Computed values

We ran r²SCAN+rVV10 on an S atom (bonded to C, and to Ru of the surface) of intact adsorbed COS on clean Ru(0001) (surface coverage 0.99 nm⁻²) (remark: at best metastable, as a reacted form is lower) and found that its bond length S-C is 1.59 Å, its bond length S-Ru (to the surface) is 2.41 Å and its height above the adsorbate-free surface's top heavy atom is 2.4 Å. We ran r²SCAN+rVV10//rev-vdW-DF2 on *CHCHCHCCHCH → *CHCHCCHCCH + *H over Rh(100) (remark: not checked against measurements) and found that its reaction energy (each species adsorbed separately) is -0.33 eV. When O at the P position next to O at the P position in cubic InP (F4̄3m) (charge +1, spin 1/2, about Cs symmetry, nucleus: P with 4 In at 2.56 to 2.57 Å, 6.65 Å from the atom with the most spin, mean of 2 alike) is calculated with DD-PBE0 on HSE06 geometries (remark: this charge is never the stable one; the isotropic part lacks core polarization), the isotropic ³¹P hyperfine coupling a is 12.7 MHz and the axial ³¹P hyperfine coupling b (A∥ = a + 2b) is 4.11 MHz. We ran harmonic transition-state theory on RPBE//rev-vdW-DF2 on the reaction Zr(CH3)2Cp2* → Zr(cyclo[CCHCHCHCH])(CH3)2(Cp)* + H* on Al-terminated D023-ZrAl3(110) and found that its log10 of the backward rate constant in s⁻¹ (300 °C, per site at unit coverages) is 1.5 and its log10 of the reaction probability per collision from the gas (300 °C) is -16.6. When Ta at the Hf position next to a Zr vacancy in ordered Hf₀.₅Zr₀.₅O₂ (Pc) (polar orthorhombic phase, alternating Hf/Zr (001) layers, charge state -3) is calculated with r²SCAN, the Bader charge of O (one atom 1.2 Å from the defect's centre) is -1.15 e, the Bader charge of O (one atom 2.0 Å from the defect's centre) is -1.29 e, the Bader charge of O (one atom 2.3 Å from the defect's centre) is -1.21 e, the Bader charge of O (one atom 2.7 Å from the defect's centre, the lower in value of 2 sorts there) is -1.34 e, the Bader charge of O (one atom 2.7 Å from the defect's centre, the higher in value of 2 sorts there) is -1.26 e and the Bader charge of O (one atom 2.9 Å from the defect's centre) is -1.33 e. When adsorbed AlH(N(CH₃)₃) on RuAl(110) with Al/Ru termination is calculated with RPBE//rev-vdW-DF2 (remark: the same calculation in rev-vdW-DF2 missed its lab check), the formation energy (against Al(s), CH4(g), NH3(g) and H2(g)) is 1.30 eV. When cubic BN (F-43m) with a 3.12% S fraction on the N sublattice (2.7×10²¹ cm⁻³) (neutral dopants on a regular lattice, r2SCAN cell of the dopant-free crystal, SOC off) is calculated with HSE06 on r²SCAN geometries (remark: not checked against measurements), the shift of the valence band edge on doping (aligned at the host's cores) is 0.018 eV, the spectral weight kept by the valence band edge is 98 %, the share of the valence band edge on S is 4.2 %, the shift of the conduction band edge on doping (aligned at the host's cores) is -0.338 eV, the spectral weight kept by the conduction band edge is 98 % and the share of the conduction band edge on S is 7.4 %. We ran r²SCAN + T-matrix and Boltzmann transport on H at the N position in c-BN (charge q = 0, with off-site relaxation of H) (remark: this method missed its lab check) and found that its lattice thermal conductivity at 300 K (1e17 defects/cm³) is 810 W/(m K), its lattice thermal conductivity at 300 K (1e18 defects/cm³) is 774 W/(m K), its lattice thermal conductivity at 300 K (1e19 defects/cm³) is 599 W/(m K), its lattice thermal conductivity at 300 K (1e20 defects/cm³) is 280 W/(m K) and its lattice thermal conductivity at 300 K (1e21 defects/cm³) is 89.3 W/(m K).